Computed values

Ga4AlN2P3 [R3m], (11-20) surface, 3.6 Å film; HSE12s (remark: doubtful: this k-mesh is coarse for a metal); IP 6.35 eV
BaI4 [P-1], (100) face, 11.5 Å thick film; r2SCAN; IP 6.27 eV
LiInSi2O6 [C2/c], (001) face, 10.1 Å thick film; mBEEF; IP 6.40 eV
FeTeO3F [P21/c], (001) face, 6.2 Å thick film; r2SCAN+rVV10 (remark: not the ground state); IP 5.52 eV
Li2SrSnSe4 [I-42m], (100) surface, 3.5 Å film; PBEsol; IP 6.00 eV
Cs5H4Br [C2/m], (010) face, 9.1 Å thick film; PBEsol; IP 3.20 eV
LaCrS3 [Pnma], (010) face, 7.5 Å thick film; HSEsol; IP 6.04 eV
AlCl3 [R-3], sheet, 2 layers; HSE06+D3; IP 8.90 eV
MgCdZnSe3 [P63mc], (10-10) face, 7.2 Å thick film; HSE06; IP 6.31 eV
GaAl2P3 [P31m], (10-10) surface, 17.3 Å film; HSE06; IP 6.03 eV
Al2Se3 (dialuminum triselenide) [Imm2], (110) face, 7.3 Å thick film; HSE03; IP 6.77 eV
InSb3STe5 [Cm], 2D form, thickness 1 layer; HSE06+D3 (remark: doubtful); IP 5.30 eV
γ-TaNO, (001) face, 6.4 Å thick film; PBEsol; IP 6.06 eV
CdSbO2Cl [P21/m], (110) face, 9.9 Å thick film; HSE06; IP 6.95 eV
Cs2In2As2O [C2/m], (010) surface, 6.5 Å film; PBEsol; IP 3.88 eV
NaAg2Cl3 [I4/mmm], (100) face, 7.8 Å thick film; AM05; IP 5.16 eV
ScCuSe2, (110) thin film, ~11 Å thick, indexed on the ordered crystal's axes, outermost Se replaced by S; r2SCAN; IP 5.28 eV
rock-salt SrS [Fm-3m], (110) surface, 6.3 Å film; TASK; IP 3.70 eV
Ge2SeTe, 2D form; rMS-RPBEl; IP 3.97 eV
NpBr3 [P63/m], (0001) surface, 6.5 Å film; HISS (remark: doubtful); IP 6.87 eV
NaGaSi [P63/mmc], (11-20) face, 8.2 Å thick film; r2SCAN+D3(BJ); IP 4.18 eV
InAlAsSb [R3m], (11-20) face, 4.3 Å thick film; HISS; IP 5.79 eV
GaCl (gallium(I) chloride) [C2/m], 2D form, thickness 1 layer; r2SCAN+D4; IP 4.88 eV
Al3PAs2 [P63mc], (10-10) face, 10.3 Å thick film; HSEsol; IP 5.88 eV
Hf2PtSe4Te2, 2D form; WC (remark: doubtful); IP 4.90 eV
Ag2ClBr [Fmm2], (010) face, 5.9 Å thick film; WC; IP 5.88 eV
MgZrN2 [I41/amd], (101) face, 8.0 Å thick film; HSE06; IP 4.94 eV
FeSeS [P21/c], (010) face, 13.8 Å thick film; r2SCAN+rVV10; IP 5.17 eV
Hf2PtS3Se3 [Cm], sheet, 1 layer; HSE06+D3; IP 6.19 eV
HgTl2SnI4 [C2/m], (010) face, 9.3 Å thick film; HSE12s; IP 5.91 eV
HoPO4, (110) film, about 10 Å thick; PBEsol; IP 6.71 eV
In3Ga2PAs4 [Cm], (010) face, 4.2 Å thick film; r2SCAN+rVV10; IP 5.45 eV